Relaxed structures from a DFT study of an O vacancy near the interface of HfO2/SiO2 on Si(001)

They can include metastable forms and reference structures, such as a clean host or a free molecule. Learned potentials proposed many of the starting structures, and made any amorphous part.

A periodic cell (H4Hf33O129Si122, charge -1, net moment 1 μB), relaxed in HSE06:
288
Lattice="10.8885 0 0 0 10.8885 0 1.0762 -0.3654 37.9438" pbc="T T T"
O 2.865 2.72 0.141
O 8.325 8.101 0.189
Si 4.04 3.844 0.308
Si 9.463 9.257 0.28
Si 1.61 1.723 0.44
Si 2.01 7.053 0.394
Si 4.108 9.384 0.448
Si 7.204 6.968 0.502
Si 7.512 1.792 0.606
Si 9.178 3.562 0.643
Si 2.833 0.048 1.64
Si 0.244 8.143 1.559
Si 8.487 0.006 1.73
Si 5.674 2.776 1.679
Si 3.03 5.457 1.73
Si 8.305 5.382 1.81
Si 5.64 8.185 1.758
Si 0.111 2.752 1.868
Si 4.272 1.376 3
Si 9.784 6.79 3.009
Si 1.529 9.528 3.015
Si 1.564 4.154 3.084
Si 4.345 6.796 3.142
Si 7.038 9.563 3.064
Si 9.789 1.283 3.207
Si 6.924 4.105 3.175
Si 5.633 0.022 4.391
Si 2.929 2.737 4.387
Si 8.351 2.702 4.433
Si 0.214 5.486 4.445
Si 2.914 8.186 4.386
Si 8.408 8.16 4.378
Si 5.643 5.465 4.547
Si 0.26 10.83 4.505
Si 1.609 1.37 5.795
Si 6.986 1.363 5.782
Si 4.251 4.077 5.811
Si 9.731 4.085 5.773
Si 1.57 6.844 5.782
Si 7.061 6.834 5.812
Si 4.284 9.538 5.765
Si 9.738 9.491 5.803
Si 8.364 -0.004 7.101
Si 0.212 2.727 7.121
Si 5.64 2.725 7.129
Si 2.909 5.471 7.125
Si 5.661 8.19 7.128
Si 2.954 0.015 7.153
Si 8.395 5.444 7.154
Si 0.209 8.154 7.157
Si 4.316 1.377 8.515
Si 9.715 1.362 8.463
Si 1.559 4.115 8.477
Si 7 4.079 8.486
Si 4.292 6.81 8.48
Si 9.745 6.804 8.526
Si 1.573 9.526 8.489
Si 7.028 9.547 8.489
Si 5.695 0.022 9.847
Si 11.055 -0.021 9.801
Si 8.348 2.707 9.828
Si 2.953 2.786 9.808
Si 5.646 5.445 9.833
Si 2.954 8.181 9.836
Si 8.367 8.178 9.849
Si 11.099 5.441 9.863
Si 1.561 1.38 11.042
Si 4.314 4.105 11.243
Si 9.683 4.084 11.17
Si 1.586 6.821 11.193
Si 6.987 6.816 11.189
Si 4.357 9.532 11.178
Si 9.704 9.539 11.237
Si 7.028 1.358 11.261
Si 2.968 0.089 12.361
Si 11.059 2.653 12.392
Si 8.339 5.466 12.53
Si 11.107 8.177 12.541
Si 5.674 2.731 12.617
Si 2.967 5.517 12.572
Si 5.682 8.176 12.598
Si 8.331 -0.041 12.661
Si 1.526 4.042 13.669
Si 1.669 9.611 13.707
Si 4.274 1.317 13.891
Si 9.783 1.327 13.892
Si 9.726 6.82 13.893
Si 7.013 4.128 13.98
Si 4.255 6.92 14.019
Si 7.004 9.477 14.116
Si 2.618 2.52 15.024
Si 10.926 5.18 15.02
Si 0.561 0.192 15.119
Si 8.722 2.978 15.14
Si 3.281 8.781 15.175
Si 5.093 10.4 15.184
Si 5.86 5.767 15.274
Si 8.239 7.847 15.427
O 1.565 1.396 15.576
O 9.834 4.089 15.641
O 7.061 6.768 15.745
H 0.815 5.8 16.117
O 3.038 3.331 16.377
O 8.159 2.219 16.482
O 11.206 10.264 16.532
H 5.368 -0.064 16.588
O 5.145 5.388 16.695
O 2.501 8.672 16.658
O 8.907 8.1 16.928
Si 1.292 9.38 17.492
Si 2.581 3.398 17.919
O 6.464 3.531 17.935
Si 7.864 2.724 17.981
O 10.04 5.94 17.994
O 1.065 4.003 18.069
Si 5.312 4.647 18.103
Si 9.794 7.531 18.164
O 11.229 8.272 18.195
O 9.218 3.497 18.474
O 2.655 1.924 18.556
O 3.818 4.221 18.603
Si 10.496 4.513 18.623
O 1.961 10.277 18.67
O 7.503 1.494 18.945
O 5.929 5.575 19.288
Si 2.053 0.776 19.494
O 9.032 7.776 19.616
O 11.438 1.276 19.883
O 6.663 10.094 19.977
Si 7.535 0.563 20.243
O 10.701 4.736 20.205
O 9.12 0.258 20.479
Si 6.367 5.197 20.799
O 2.916 0.615 20.85
Si 10.389 1.042 21.058
O 7.807 4.548 21.099
Si 9.193 7.999 21.212
Hf 5.993 8.808 21.288
O 5.261 4.178 21.441
O 6.357 6.668 21.506
O 7.059 1.238 21.625
O 10.342 8.958 21.639
O 3.238 5.789 21.675
Hf 9.706 4.48 21.814
O 10.03 2.426 21.902
O 4.148 8.256 21.897
O 7.841 8.562 22.029
O 9.306 6.584 22.061
O 2.833 3.179 22.175
Si 3.872 4.396 22.196
O 1.551 7.733 22.16
O 11.054 0.3 22.339
Si 3.01 7.216 22.38
O 5.425 10.271 22.575
Hf 3.114 1.063 22.757
Hf 0.692 9.26 23.139
O 11.262 4.823 23.158
Hf 7.568 6.644 23.322
O 2.592 9.987 23.281
Hf 6.574 0.879 23.512
O 4.872 1.946 23.567
O 1.577 1.848 23.727
O 6.46 5.018 23.84
O 3.829 4.625 23.852
Hf 10.43 1.572 23.952
O 8.4 2.018 24.011
O 8.842 4.888 23.962
O 3.34 7.234 24.052
O 5.873 7.624 24.051
Hf 4.442 9.219 24.123
Hf 1.834 3.855 24.185
Hf 10.411 6.054 24.739
O 11.455 7.85 24.67
O 10.634 10.642 24.742
O 8.72 7.462 24.778
O 6.217 10.186 24.891
Hf 7.492 3.635 25.044
Hf 5.032 5.937 24.995
O 3.702 0.346 25.077
O 10.999 3.084 25.273
O 6.567 1.709 25.522
O 1.363 5.507 25.467
Hf 4.528 2.197 25.7
O 2.711 3.026 25.893
O 5.568 4.026 25.949
Hf 2.15 7.341 26.013
O 3.701 8.795 26.027
O 6.697 6.288 26.32
O 3.745 6.043 26.514
O 8.604 9.794 26.523
O 9.764 6.015 26.614
Hf 6.817 -0.216 26.752
Hf 8.295 7.609 26.781
Hf 10.52 10.463 26.8
O 1.455 0.798 26.869
O 1.273 9.145 26.879
Hf 3.014 10.487 26.92
O 7.965 3.775 26.964
O 9.923 1.488 27.064
Hf 0.936 2.736 27.177
O 4.703 0.906 27.344
O 6.499 8.853 27.563
Hf 6.502 4.954 27.902
O 9.964 7.954 28.024
O 1.947 6.933 28.076
O 7.281 1.17 28.176
O 10.392 3.943 28.215
O 2.288 3.791 28.317
Hf 8.863 2.526 28.415
Hf 3.368 5.513 28.51
O 5.006 3.694 28.551
O 7.998 6.222 28.555
Hf 9.926 5.873 28.768
O 5.2 6.435 28.85
O 2.769 9.739 28.883
O 10.618 10.352 28.88
Hf 11.707 8.529 28.983
Hf 5.62 1.862 29.226
O 0.927 1.893 29.366
Hf 5.774 8.36 29.4
O 5.413 10.504 29.663
O 3.731 1.52 29.917
O 11.057 6.949 30.108
Hf 2.369 2.99 30.21
O 9.271 1.909 30.285
O 2.89 5.126 30.383
O 7.383 8.245 30.385
Hf 3.607 10.385 30.536
Hf 10.902 0.504 30.597
O 9.529 4.661 30.763
O 4.417 8.502 30.9
O 0.897 9.372 30.889
O 5.862 2.549 31.236
Hf 7.911 3.234 31.404
O 1.944 0.856 31.615
O 1.063 3.701 31.658
Si 10.578 4.499 31.975
O 7.057 4.944 32.043
Si 7.719 8.417 31.953
O 3.512 3.408 32.069
O 9.177 7.85 32.195
Hf 11.165 7.876 32.157
O 9.877 0.113 32.277
O 2.402 7.229 32.266
O 7.473 9.955 32.348
Si 4.836 2.625 32.519
Hf 2.511 5.203 32.473
O 7.803 1.703 32.628
O 11.243 5.821 32.61
O 3.224 9.857 32.704
O 6.513 7.596 32.761
Si 8.415 0.256 32.945
O 4.262 1.136 32.858
Si 2.753 0.49 33.002
O 4.737 5.965 32.951
Hf 4.065 7.963 32.974
O 9.796 3.592 33.096
Si 6.388 5.943 33.088
O 5.438 3.319 33.859
O 11.177 8.727 33.939
O 1.937 0.791 34.321
O 2.449 5.23 34.426
O 7.211 5.829 34.489
O 8.279 0.082 34.564
Si 10.005 3.441 34.759
O 3.425 7.636 34.82
O 11.528 2.885 35.098
O 9.263 7.459 35.241
O 3.499 2.531 35.332
O 8.809 2.508 35.264
O 9.642 4.913 35.301
Si 5.122 2.795 35.396
Si 10.75 8.145 35.379
O 6.216 1.576 35.514
Si 1.971 1.95 35.471
Si 8.489 6.058 35.486
Si 2.452 6.476 35.457
Si 7.827 1.252 35.586
O 11.832 6.997 35.717
O 5.444 3.791 36.639
O 10.801 9.216 36.62
O 1.886 1.25 36.92
O 2.871 5.913 36.915
O 7.855 6.004 36.974
O 8.156 0.802 37.083
H 10.714 3.603 37.242
H 5.829 9.592 37.178
O 4.1 7.892 37.902

A periodic cell (H8Hf66O259Si244, charge +2), relaxed in HSE06:
577
Lattice="10.8885 10.8885 0 -10.8885 10.8885 0 1.0762 -0.3654 37.9438" pbc="T T T"
O -8.023 13.608 0.146
O 2.863 13.616 0.124
O -2.553 8.114 0.214
O -2.561 18.981 0.181
Si -1.418 9.276 0.282
Si -6.853 14.738 0.305
Si 4.034 14.743 0.303
Si -1.43 20.144 0.264
Si 1.62 1.713 0.447
Si 2.007 7.047 0.382
Si -6.777 9.375 0.436
Si 4.104 9.378 0.421
Si 1.606 12.62 0.422
Si 2.005 17.94 0.396
Si -3.686 17.854 0.501
Si -1.719 3.55 0.634
Si -3.681 6.996 0.553
Si 7.503 12.646 0.564
Si -3.387 12.679 0.584
Si -1.713 14.455 0.615
Si 0.25 8.146 1.552
Si -8.045 10.929 1.637
Si 2.832 10.936 1.615
Si 5.677 13.653 1.649
Si 0.244 19.038 1.553
Si 3.024 5.456 1.726
Si 5.635 8.188 1.744
Si -2.407 10.906 1.725
Si 8.482 10.886 1.72
Si -5.214 13.666 1.671
Si 3.027 16.347 1.732
Si -2.572 5.377 1.811
Si -5.254 8.206 1.782
Si -2.576 16.268 1.8
Si 0.108 2.751 1.86
Si 0.106 13.652 1.85
Si -1.094 6.789 2.999
Si -9.359 9.53 3.006
Si 1.533 9.533 2.998
Si 7.031 9.56 3.049
Si -6.61 12.263 2.989
Si 4.272 12.26 2.973
Si -1.102 17.678 2.995
Si 1.559 4.153 3.073
Si -6.545 6.796 3.139
Si 4.344 6.797 3.126
Si -3.849 9.58 3.067
Si 1.559 15.043 3.072
Si -1.103 1.281 3.191
Si -3.963 4.094 3.154
Si -1.099 12.183 3.191
Si -3.96 14.995 3.161
Si -2.537 2.699 4.431
Si 0.216 5.486 4.443
Si -7.978 8.186 4.39
Si -2.478 8.159 4.371
Si 2.915 8.189 4.381
Si -5.254 10.92 4.397
Si 5.63 10.912 4.38
Si -7.959 13.624 4.378
Si -2.535 13.596 4.435
Si 2.93 13.622 4.373
Si 0.213 16.376 4.439
Si -2.483 19.046 4.369
Si -5.242 5.455 4.534
Si -10.631 10.831 4.497
Si 0.259 10.834 4.491
Si -5.244 16.354 4.534
Si -1.155 4.086 5.766
Si 4.253 4.079 5.797
Si -3.828 6.828 5.797
Si 1.573 6.844 5.775
Si -6.602 9.541 5.759
Si -1.147 9.494 5.79
Si 4.287 9.541 5.755
Si 6.983 12.247 5.773
Si -9.282 12.257 5.784
Si -3.901 12.256 5.782
Si 1.609 12.256 5.781
Si -1.154 14.979 5.769
Si 4.252 14.963 5.798
Si -3.831 17.72 5.8
Si 1.567 17.73 5.778
Si -1.152 20.379 5.791
Si 0.214 2.726 7.123
Si 2.913 5.471 7.127
Si -5.225 8.186 7.128
Si 5.663 8.189 7.13
Si -2.521 10.884 7.106
Si 8.364 10.882 7.104
Si -5.249 13.62 7.135
Si 0.216 13.614 7.123
Si 5.639 13.613 7.131
Si 2.911 16.356 7.127
Si -2.493 5.444 7.156
Si 0.211 8.157 7.157
Si -7.936 10.904 7.154
Si 2.954 10.903 7.152
Si -2.495 16.335 7.158
Si 0.206 19.043 7.159
Si -1.171 1.359 8.462
Si -3.888 4.078 8.485
Si 1.563 4.114 8.477
Si -6.593 6.806 8.477
Si -1.141 6.804 8.524
Si 4.297 6.808 8.481
Si -9.317 9.527 8.487
Si -3.858 9.544 8.488
Si 1.574 9.527 8.489
Si 7.028 9.545 8.491
Si -1.169 12.248 8.465
Si -6.572 12.267 8.513
Si 4.316 12.263 8.514
Si -3.888 14.971 8.49
Si 1.562 15 8.479
Si -1.144 17.693 8.528
Si 2.955 2.784 9.823
Si -5.239 5.443 9.846
Si -7.935 8.178 9.843
Si 2.955 8.179 9.847
Si 0.171 10.867 9.817
Si 11.058 10.866 9.814
Si -2.538 13.595 9.841
Si 8.349 13.593 9.84
Si 2.955 13.67 9.823
Si 0.214 5.441 9.871
Si 5.649 5.447 9.851
Si -2.518 8.176 9.863
Si 8.367 8.177 9.866
Si -5.191 10.911 9.854
Si 5.696 10.91 9.858
Si 0.212 16.328 9.872
Si 1.564 1.377 11.054
Si 1.563 12.266 11.058
Si -1.2 4.082 11.175
Si -3.899 6.816 11.198
Si 1.587 6.819 11.204
Si 6.989 6.819 11.205
Si -6.531 9.532 11.177
Si 4.358 9.532 11.184
Si 9.707 9.538 11.249
Si -1.202 14.973 11.18
Si 1.586 17.708 11.201
Si 4.316 4.105 11.257
Si -1.181 9.537 11.25
Si -3.859 12.245 11.271
Si 7.03 12.244 11.272
Si 4.317 14.991 11.253
Si 0.176 2.652 12.411
Si -7.917 10.972 12.379
Si 2.969 10.972 12.384
Si 0.173 13.541 12.413
Si -2.547 5.463 12.547
Si 2.967 5.516 12.591
Si -5.204 8.181 12.608
Si 0.221 8.172 12.562
Si 5.685 8.182 12.619
Si -5.21 13.617 12.639
Si 5.678 13.617 12.637
Si -2.547 16.356 12.554
Si 2.966 16.402 12.584
Si 0.221 19.062 12.56
Si -2.557 10.849 12.681
Si 8.334 10.849 12.682
Si 1.531 4.04 13.684
Si -9.217 9.605 13.72
Si 1.67 9.603 13.726
Si 1.529 14.932 13.684
Si -1.16 6.814 13.909
Si -6.607 12.199 13.906
Si -1.102 12.212 13.908
Si 4.281 12.203 13.907
Si 9.791 12.21 13.906
Si -1.157 17.709 13.913
Si -6.633 6.921 14.018
Si 4.254 6.923 14.032
Si -3.874 15.016 13.998
Si 7.019 15.011 13.994
Si -3.886 9.479 14.129
Si 7.007 9.481 14.136
Si 2.624 2.515 15.038
Si 0.043 5.175 15.04
Si 2.619 13.405 15.037
Si 0.046 16.07 15.044
Si 0.57 0.187 15.138
Si 0.563 11.076 15.139
Si -2.161 2.968 15.159
Si -7.607 8.769 15.189
Si 3.287 8.782 15.196
Si -5.793 10.398 15.21
Si 5.101 10.407 15.211
Si -2.161 13.866 15.158
Si -5.029 5.767 15.275
Si 5.861 5.771 15.29
Si -2.654 7.844 15.44
Si 8.241 7.848 15.449
O 1.568 1.397 15.591
O 1.564 12.284 15.586
O -1.046 4.079 15.658
O -1.047 14.977 15.652
O -3.829 6.763 15.758
O 7.066 6.766 15.758
H 0.831 5.801 16.124
H 0.829 16.69 16.135
O 3.059 3.332 16.379
O 3.04 14.221 16.382
O 0.322 10.255 16.545
O -2.728 13.11 16.494
O 8.159 13.089 16.491
O 0.326 21.139 16.541
H -5.516 10.823 16.612
H 5.376 10.832 16.614
O 5.134 5.396 16.702
O 2.512 8.671 16.674
O 5.117 16.27 16.676
O 2.493 19.523 16.658
O -1.983 8.11 16.932
O -1.981 18.994 16.945
Si 1.296 9.369 17.505
Si 1.297 20.246 17.499
Si 2.586 3.399 17.917
Si 2.576 14.281 17.922
O -4.424 14.433 17.935
O 6.46 14.428 17.911
O 1.062 3.99 18.042
O -0.863 5.928 17.951
Si -3.025 13.625 17.989
Si 7.85 13.608 17.983
O -0.847 16.828 17.995
Si 5.308 4.655 18.109
O 1.062 14.885 18.07
Si 5.296 15.532 18.083
Si -1.089 7.519 18.152
O 0.351 8.247 18.189
Si -1.096 18.416 18.18
O 0.339 19.158 18.218
O -1.679 3.487 18.476
O -8.228 12.81 18.547
O 2.655 12.801 18.546
O -1.671 14.391 18.486
O 3.816 4.226 18.612
Si -0.396 4.506 18.583
O 3.813 15.103 18.606
Si -0.39 15.403 18.627
O -8.891 10.258 18.655
O 1.951 10.266 18.688
O -3.391 12.397 18.951
O 7.467 12.399 18.964
O -4.976 5.586 19.255
O 5.931 5.589 19.288
Si -8.822 11.649 19.469
Si 2.05 11.663 19.491
O -1.835 7.755 19.611
O -1.864 18.649 19.63
O 0.554 1.234 19.852
O 0.553 12.177 19.885
O -4.224 10.104 19.962
O 6.638 10.083 19.97
O -0.184 4.753 20.162
Si 7.519 11.433 20.236
Si -3.353 11.46 20.241
O -0.175 15.633 20.209
O 9.109 11.112 20.431
O -1.769 11.157 20.485
Si -4.554 5.203 20.762
O -7.963 11.494 20.83
O 2.92 11.502 20.845
Si -4.506 16.092 20.79
Si -0.511 1.006 21.009
O -3.103 4.579 21.074
Si -0.499 11.945 21.056
O -3.067 15.446 21.096
Si -1.671 8 21.2
Hf -4.904 8.81 21.25
Si -1.702 18.879 21.223
Hf 5.986 8.8 21.288
O -5.603 15.062 21.433
O 5.248 15.057 21.411
O -4.57 6.672 21.473
O 6.358 6.665 21.516
O -0.542 8.973 21.645
O -3.836 12.127 21.627
O 7.071 12.087 21.64
O -0.549 19.833 21.648
Hf -1.201 4.454 21.738
O 3.244 5.791 21.673
O 3.233 16.67 21.657
O -0.872 2.402 21.837
Hf -1.172 15.374 21.813
O -6.745 8.255 21.905
O 4.146 8.255 21.908
O -0.858 13.321 21.912
O -3.053 8.536 21.984
O 7.836 8.56 22.039
O 2.851 3.185 22.146
O -1.541 6.586 22.065
O -1.581 17.472 22.087
Si 3.897 4.401 22.177
O 1.549 7.726 22.186
O 2.831 14.052 22.163
Si 3.861 15.274 22.173
O 1.549 18.61 22.156
O 0.178 11.205 22.336
O 11.027 11.161 22.312
Si 3.014 7.213 22.388
Si 3.008 18.092 22.366
O -5.454 10.256 22.561
O 5.427 10.255 22.599
Hf -7.768 11.938 22.726
Hf 3.132 11.958 22.738
O 0.363 4.813 23.052
Hf 0.716 9.299 23.128
Hf 0.698 20.128 23.135
Hf -3.338 6.639 23.248
O 0.379 15.694 23.18
O -8.293 9.985 23.27
O 2.622 10.006 23.298
Hf -3.328 17.53 23.331
Hf -4.314 11.749 23.504
Hf 6.578 11.73 23.525
O -6.02 12.814 23.559
O 4.888 12.822 23.594
O 1.566 1.841 23.661
O 1.599 12.723 23.741
O 3.838 4.616 23.835
O -4.445 5.011 23.779
O 3.826 15.502 23.833
Hf -0.467 1.545 23.879
O -2.056 4.896 23.904
O -4.442 15.917 23.862
O -5.021 7.608 24.029
Hf -0.448 12.458 23.957
O -2.487 12.878 24.02
O 8.396 12.907 23.961
O -2.051 15.766 23.965
O 3.335 18.1 24.046
Hf 1.828 3.861 24.067
O 3.341 7.224 24.063
O 5.868 7.613 24.073
Hf -6.445 9.198 24.099
Hf 4.454 9.206 24.153
Hf 1.842 14.724 24.201
Hf -0.455 6.124 24.543
O -2.195 7.508 24.68
O 0.571 7.914 24.669
O -0.218 10.642 24.748
Hf -0.479 16.929 24.745
O 0.572 18.725 24.673
O 10.658 10.659 24.77
O -2.181 18.338 24.803
O -4.718 10.178 24.896
O 6.25 10.165 24.927
Hf 7.492 14.527 24.927
Hf 5.009 5.935 25.016
Hf -3.405 14.511 25.018
Hf 5.025 16.812 24.955
O 3.75 11.214 25.147
O -7.236 11.252 25.095
O 0.088 3.077 25.167
O 1.34 5.514 25.328
O 0.126 13.944 25.295
O -4.347 12.589 25.513
O 6.605 12.587 25.535
O 1.367 16.382 25.482
Hf -6.378 13.083 25.674
Hf 4.56 13.08 25.731
O 2.678 3.052 25.82
O 2.737 13.899 25.916
O 5.62 14.924 25.913
Hf 2.113 7.313 26.015
O -7.17 8.784 26.016
O 3.701 8.752 26.049
O -5.334 14.912 25.961
Hf 2.174 18.203 25.999
O -4.178 6.311 26.291
O -1.079 6.086 26.436
O 6.647 6.308 26.366
O -2.305 9.831 26.439
O 3.681 6.009 26.54
O 3.783 16.908 26.511
O 8.632 9.785 26.581
O -1.138 16.882 26.618
Hf -2.582 7.663 26.666
Hf -4.084 10.682 26.745
Hf 8.287 7.588 26.796
Hf -0.361 10.398 26.793
Hf 10.546 10.432 26.819
Hf 6.838 10.687 26.787
O -2.867 3.775 26.863
O 1.336 9.133 26.92
Hf -7.851 10.474 26.922
Hf 3.049 10.462 26.941
O 1.476 11.648 26.899
O -2.927 14.664 26.915
O 1.293 20.012 26.875
O 1.474 0.805 26.986
Hf 0.945 2.739 26.994
O -0.921 1.493 27.076
O -0.956 12.321 27.083
Hf 0.945 13.582 27.193
O -6.206 11.81 27.344
O 4.783 11.796 27.389
O -4.347 8.851 27.575
O 6.484 8.868 27.586
Hf -4.348 5.028 27.849
O -0.876 8.075 27.84
Hf -4.418 15.819 27.904
O 1.691 6.73 28.018
O -0.891 18.8 28.033
O -0.435 3.995 28.089
O 2.002 17.782 28.07
Hf -1.988 2.685 28.225
O -3.672 12.054 28.184
O 7.384 12.072 28.235
O -0.509 14.8 28.214
O 2.209 3.588 28.348
O 2.28 14.663 28.342
Hf -2.043 13.39 28.37
Hf 3.308 5.343 28.488
Hf -0.745 6.004 28.479
O -2.727 6.147 28.461
O -6.044 14.608 28.487
O 5.031 14.586 28.464
Hf 3.416 16.332 28.507
O -2.904 17.082 28.553
O -5.614 6.411 28.826
Hf -0.973 16.73 28.76
O 5.107 6.385 28.869
O -8.092 9.714 28.887
O 2.82 9.682 28.924
O -0.257 10.346 28.891
O 10.704 10.284 28.915
Hf 0.848 8.585 29.004
Hf 0.88 19.324 28.957
Hf -5.355 12.785 29.203
Hf 5.649 12.772 29.238
Hf 5.72 8.31 29.383
Hf -5.111 8.357 29.405
O 0.926 12.768 29.372
O -3.632 14.371 29.394
O 7.43 14.296 29.499
O -5.48 10.507 29.669
O 5.449 10.537 29.703
O 0.482 1.955 29.76
O -7.249 12.394 29.87
O 3.76 12.43 29.9
O 0.043 7.04 30.06
O 0.188 17.783 30.111
Hf 2.356 13.855 30.233
Hf 2.211 2.911 30.291
O 2.648 5.04 30.339
O -1.639 12.781 30.26
O 7.329 8.185 30.368
O 2.979 15.971 30.404
O -3.56 8.152 30.452
Hf -7.251 10.339 30.552
Hf 3.653 10.406 30.563
Hf -0.007 11.401 30.611
Hf 11.123 11.107 30.703
O -1.307 4.274 30.849
O -1.392 15.561 30.764
O -6.475 8.466 30.907
O 4.431 8.519 30.926
O 0.872 9.383 30.917
O 1.082 20.131 30.909
O -5.05 13.372 31.23
O 5.77 13.554 31.274
Hf -2.995 14.144 31.387
Hf 7.763 14.413 31.496
O -8.859 11.677 31.645
O 1.949 11.769 31.602
O 1.025 14.617 31.623
O 1.107 3.576 31.94
Si 7.685 8.397 31.924
O 3.549 3.426 31.999
Si -3.211 8.456 32.001
Si -0.351 15.381 31.974
Si -0.295 4.36 32.104
O -3.846 5.211 32.088
Hf 0.221 7.857 32.148
O 9.853 10.946 32.15
O -3.86 15.815 32.081
O -1.72 18.767 32.141
O 2.373 7.211 32.24
O 7.956 12.601 32.214
O 3.406 14.258 32.174
Hf 0.265 18.688 32.171
O -1.764 7.876 32.27
O -3.42 10.024 32.264
O 7.443 9.953 32.292
O -1.011 11.051 32.306
O 2.385 18.091 32.288
Hf 2.51 5.185 32.485
O 0.31 5.793 32.518
Si -6.045 13.528 32.519
Hf 2.46 16.076 32.491
O -3.096 12.64 32.642
Si 4.767 13.519 32.555
O 3.19 9.857 32.701
O 0.311 16.686 32.653
O 6.507 7.589 32.773
O -7.598 9.857 32.768
Si 8.381 11.171 32.802
O 4.259 11.998 32.849
O 4.702 5.968 32.943
O -4.429 7.734 32.908
Si -2.491 11.186 32.936
O -6.602 12.054 32.924
Hf -6.858 7.959 33.031
Hf 4.013 7.962 32.977
Si 2.73 11.379 33
Si 6.354 5.94 33.109
Si -8.068 11.37 33.069
O -1.128 14.471 33.085
O 4.734 16.882 33.07
Si -4.531 6.09 33.229
O -1.152 3.63 33.279
O 0.287 8.701 33.935
O -5.477 14.247 33.861
O 5.46 14.19 33.863
O 0.259 19.595 33.924
O 1.922 0.811 34.324
O 1.917 11.693 34.313
O 2.375 5.233 34.426
O 8.239 11.153 34.414
O 2.418 16.117 34.436
O -2.663 10.968 34.545
O -3.729 16.718 34.516
O -3.676 5.862 34.574
O 3.383 7.627 34.819
Si -0.914 14.327 34.754
Si -0.903 3.482 34.919
O 3.357 18.54 34.856
O 0.619 13.787 35.08
O 0.611 2.874 35.191
O -1.669 18.351 35.224
O 3.477 2.553 35.342
O -1.644 7.501 35.282
O -2.093 13.383 35.268
O 3.482 13.44 35.309
O -1.283 15.8 35.283
Si -0.146 8.167 35.391
O 8.738 13.476 35.388
Si -5.785 13.705 35.396
Si 5.1 13.698 35.41
Si -0.177 19.023 35.372
Si 1.961 1.952 35.502
O -1.238 4.963 35.451
Si 2.411 6.473 35.466
O -4.699 12.482 35.506
O 6.182 12.469 35.546
Si 1.95 12.857 35.458
Si -2.434 16.944 35.488
Si 2.402 17.357 35.475
Si -2.4 6.106 35.576
Si -3.093 12.137 35.578
Si 7.794 12.175 35.592
O 0.886 17.862 35.719
O 0.916 7.01 35.757
O -0.088 9.247 36.625
O -5.457 14.696 36.64
O 5.427 14.708 36.635
O -0.112 20.106 36.6
O 1.903 1.211 36.93
O 2.855 5.898 36.911
O 1.877 12.156 36.906
O 2.829 16.795 36.928
O -3.078 6.056 37.037
O 8.16 11.612 37.043
O -3.045 16.886 36.982
H 5.824 9.582 37.15
O -2.764 11.68 37.075
H -5.055 9.578 37.166
H -0.172 14.511 37.221
H -0.157 3.619 37.255
O -6.78 7.875 37.897
O 4.099 7.88 37.884
